crystal & symmetry & case & functional & calculated VBM–CBM gap [eV] \\
\hline
Rb2Li2TeSe & Imma & +2% uniaxial strain along [001], other dimensions held & DFT (PBEsol) & 2.15 \\
MgTaVO₂F₈ & No. 8 & - & DD-RSH-CAM & 7.90 \\